First-principles data

## amorphous Ga-Zn oxide (Ga:Zn = 1:2), Zn atom (bonded to 4 O; 2.44 Å from the defect) at interstitial H (charge -1; as a hydroxyl; nearest metals Zn at 2.4 Å, Ga at 2.6 Å, Zn at 2.6 Å, Ga at 2.6 Å and Zn at 3.0 Å)
DFT-r2SCAN results
remark: such values missed their lab check; a learned potential made the glass; metals trap two of the electrons, and in HSE06 such forms are almost never as stable as charge +1
quadrupole coupling C_Q of ⁶⁷Zn: 23.6 MHz
field-gradient asymmetry η: 0.47

## a-InZnO (In:Zn = 1:1), Zn atom (bonded to 3 O; to 4 O without the defect; 2.45 Å from the defect) at interstitial H (charge +1; as a hydroxyl; nearest metals Zn at 2.5 Å, In at 2.6 Å, In at 2.6 Å, In at 2.7 Å and In at 3.1 Å)
LAK on r2SCAN geometries results
remark: such values missed their lab check; a learned potential made the glass; includes a lasting rearrangement of the glass
quadrupole coupling C_Q of ⁶⁷Zn: 58.7 MHz

## amorphous oxide with a metal composition of In:Ga:Zn = 3:1:1, Zn atom (bonded to 4 O; 3.41 Å from the defect) at interstitial H (charge -1; as a hydroxyl; nearest metals Ga at 2.6 Å, Ga at 2.7 Å, In at 2.7 Å, In at 2.8 Å and In at 3.2 Å)
LAK on r2SCAN geometries results
remark: such values missed their lab check; a learned potential made the glass; metals trap two of the electrons, and in HSE06 such forms are almost never as stable as charge +1
quadrupole coupling C_Q of ⁶⁷Zn: 39.8 MHz

## amorphous Ga-Zn oxide (Ga:Zn = 1:5), Zn atom (with a share of the trapped electrons; neighbours O at 1.96, 1.99 and 2.07 Å; nearest metal Zn at 2.43 Å; 3.03 Å from the defect) at interstitial H (charge -1; as a hydroxyl; nearest metals Zn at 2.2 Å, Zn at 2.4 Å, Zn at 2.4 Å, Zn at 2.4 Å and Zn at 2.8 Å)
DFT-r2SCAN results
remark: such values missed their lab check; a learned potential made the glass; it may ionize in a larger cell; metals trap two of the electrons, and in HSE06 such forms are almost never as stable as charge +1; includes a lasting rearrangement of the glass
quadrupole coupling C_Q of ⁶⁷Zn: -9.1 MHz
field-gradient asymmetry η: 0.86

## amorphous In-Ga-Zn oxide (In:Ga:Zn = 1:1:2), Zn atom (bonded to 4 O at 1.89 to 2.02 Å), defect-free, quenched sample 8
LAK on r2SCAN geometries results
remark: such values missed their lab check; a learned potential made the glass
quadrupole coupling C_Q of ⁶⁷Zn: 19.6 MHz

## a-GaZnO (Ga:Zn = 1:1), Zn atom (bonded to 5 O; 2.66 Å from the defect) at an O vacancy holding two H (charge 0; as two H on metals; the missing O was bonded to 2 Ga and 1 Zn; nearest metals Ga at 1.8 Å, Ga at 1.9 Å, Zn at 2.4 Å, Zn at 2.6 Å and Ga at 3.4 Å)
DFT-r2SCAN results
remark: such values missed their lab check; a learned potential made the glass; includes a lasting rearrangement of the glass
quadrupole coupling C_Q of ⁶⁷Zn: 23.1 MHz
field-gradient asymmetry η: 0.55

## a-GaZnO (Ga:Zn = 2:1), Zn atom (neighbours O at 1.96, 2.00 and 2.14 Å; H at 1.63 Å; nearest metal Ga at 2.86 Å; 1.63 Å from the defect) at an O vacancy holding one H (charge +1; as H on metal; the missing O was bonded to 2 Ga and 2 Zn; nearest metals Zn at 1.9 Å, Ga at 1.9 Å, Zn at 2.4 Å, Ga at 2.4 Å and Zn at 3.4 Å)
HSE06 on r2SCAN geometries results
remark: such values missed their lab check; a learned potential made the glass
quadrupole coupling C_Q of ⁶⁷Zn: 24.3 MHz
field-gradient asymmetry η: 0.36

## amorphous oxide with a metal composition of In:Ga:Zn = 3:2:1, Zn atom (bonded to 4 O; 3.80 Å from the defect) at an O vacancy (charge 0; the missing O was bonded to 1 In, 1 Ga and 1 Zn; nearest metals Zn at 1.5 Å, Ga at 1.7 Å, In at 2.5 Å, In at 3.1 Å and Ga at 3.4 Å)
LAK on r2SCAN geometries results
remark: such values missed their lab check; a learned potential made the glass
quadrupole coupling C_Q of ⁶⁷Zn: 19.3 MHz

## a-InZnO (In:Zn = 1:5), Zn atom (with a share of the trapped electrons; neighbours O at 1.92, 1.95 and 2.29 Å; nearest metal Zn at 2.43 Å; 2.55 Å from the defect) at interstitial H (charge -1; as a hydroxyl; nearest metals Zn at 2.4 Å, Zn at 2.4 Å, Zn at 2.5 Å, Zn at 2.6 Å and Zn at 2.6 Å)
DFT-r2SCAN results
remark: such values missed their lab check; a learned potential made the glass; it may ionize in a larger cell; metals trap two of the electrons, and in HSE06 such forms are almost never as stable as charge +1; includes a lasting rearrangement of the glass
quadrupole coupling C_Q of ⁶⁷Zn: 33.5 MHz
field-gradient asymmetry η: 0.48

## a-InZnO (In:Zn = 1:3), Zn atom (bonded to 4 O; 2.40 Å from the defect) at interstitial H (charge +1; as a hydroxyl; nearest metals Zn at 2.4 Å, In at 2.5 Å, Zn at 2.5 Å, In at 2.6 Å and Zn at 3.0 Å)
LAK on r2SCAN geometries results
remark: such values missed their lab check; a learned potential made the glass
quadrupole coupling C_Q of ⁶⁷Zn: -30.0 MHz

## amorphous In-Ga-Zn oxide (In:Ga:Zn = 1:3:6), Zn atom (bonded to 4 O; to 5 O without the defect; 2.55 Å from the defect) at an O vacancy (charge +2; the missing O was bonded to 1 Ga and 3 Zn; nearest metals Zn at 2.3 Å, Zn at 2.5 Å, Zn at 2.6 Å, Ga at 2.8 Å and Zn at 3.2 Å)
HSE06 on r2SCAN geometries results
remark: such values missed their lab check; a learned potential made the glass; includes a lasting rearrangement of the glass
quadrupole coupling C_Q of ⁶⁷Zn: 26.1 MHz

## a-InZnO (In:Zn = 1:2), Zn atom (neighbours O at 1.94, 1.99, 2.01 and 2.41 Å; H at 1.63 Å; nearest metal In at 2.95 Å; 1.63 Å from the defect) at an O vacancy with one H 2.6 Å away (charge -1; as H on metal; the missing O was bonded to 2 In and 1 Zn; the metals nearest to the vacant site are Zn at 1.7 Å, In at 1.7 Å, In at 1.9 Å, In at 3.2 Å and Zn at 3.7 Å)
LAK on r2SCAN geometries results
remark: such values missed their lab check; a learned potential made the glass; metals trap two of the electrons, and in HSE06 such forms are almost never as stable as charge +1
quadrupole coupling C_Q of ⁶⁷Zn: -8.9 MHz
field-gradient asymmetry η: 0.71

## amorphous oxide with a metal composition of In:Ga:Zn = 1:3:2, Zn atom (bonded to 4 O at 1.92 to 2.12 Å), pristine, quenched model 6
LAK on r2SCAN geometries results
remark: such values missed their lab check; a learned potential made the glass
quadrupole coupling C_Q of ⁶⁷Zn: 31.6 MHz

## amorphous In-Ga-Zn oxide (In:Ga:Zn = 1:1:4), Zn atom (bonded to 4 O; 3.29 Å from the defect) at interstitial H (charge -1; as a hydroxyl; nearest metals Zn at 2.5 Å, Zn at 2.5 Å, Zn at 2.5 Å, Zn at 2.8 Å and Ga at 3.2 Å)
DFT-r2SCAN results
remark: such values missed their lab check; a learned potential made the glass; it may ionize in a larger cell; metals trap two of the electrons, and in HSE06 such forms are almost never as stable as charge +1
quadrupole coupling C_Q of ⁶⁷Zn: 18.5 MHz
field-gradient asymmetry η: 0.55

## amorphous oxide with a metal composition of In:Ga:Zn = 10:1:1, Zn atom (bonded to 5 O at 1.91 to 2.30 Å), pristine, quenched model 5
LAK on r2SCAN geometries results
remark: such values missed their lab check; a learned potential made the glass
quadrupole coupling C_Q of ⁶⁷Zn: -27.0 MHz

## a-InGaZnO4, Zn atom (bonded to 3 O; 3.16 Å from the defect) at an O vacancy with one H 3.5 Å away (charge -1; as H on metal; the missing O was bonded to 3 In and 1 Zn; the metals nearest to the vacant site are Zn at 1.5 Å, Zn at 1.7 Å, Zn at 1.8 Å, Zn at 2.4 Å and Zn at 3.2 Å)
DFT-r2SCAN results
remark: such values missed their lab check; a learned potential made the glass; metals trap two of the electrons, and in HSE06 such forms are almost never as stable as charge +1; includes a lasting rearrangement of the glass
quadrupole coupling C_Q of ⁶⁷Zn: 50.6 MHz
field-gradient asymmetry η: 0.10